{"formula": "Y3PdCu2", "sg": "P4/mmm", "xc": "DFT (PBEsol)", "average volume per atom [Å3/atom]": 20.4}
{"formula": "Au2Ga2Sb", "sg": "P63/mmc", "case": "neutral Au-on-Sb antisite, 30-atom cell", "xc": "HSE06 hybrid DFT", "electronic density of states near the Fermi level (within about 0.4 eV) [states/eV per atom]": 0.303}
{"formula": "Pt2CoNi3", "sg": "Pm", "xc": "r2SCAN meta-GGA", "net magnetic moment μ [Bohr magnetons per atom]": 0.84}
{"formula": "(010) Ga2CuAsSe2 surface", "sg": "Cmc21", "case": "10.3 Å film", "xc": "PBEsol+D3", "theoretical direct band gap [eV]": 0.810}
{"formula": "BiTeSe4", "sg": "P-1", "case": "Sn substituting for Bi, 1 in 6", "xc": "rVV10", "energy of substitution [eV]": -0.46}
{"formula": "(101) W4VSi3 surface", "sg": "I4/mcm", "case": "8.6 Å film", "xc": "r2SCAN meta-GGA", "surface energy σ [J m-2]": 2.53}
{"formula": "(100) NiRh4Ir4 surface", "sg": "I4/mmm", "case": "8.0 Å film", "xc": "r2SCAN meta-GGA", "surface energy σ [J m-2]": 3.04}
{"formula": "(11-20) RhNbBaO6 surface", "sg": "P312", "case": "5.3 Å film", "xc": "HSE06 hybrid DFT", "theoretical bandgap [eV]": 2.19}